| compound | symmetry | case | method | substitution energy [eV] |
|---|---|---|---|---|
| Sc₃Pd₄Ag | R-3m, no. 166 | Cu_Pd defect (next to 3 Ag, 6 Pd and 5 Sc), 1 of 16 replaced | r²SCAN+rVV10 | 1.22 |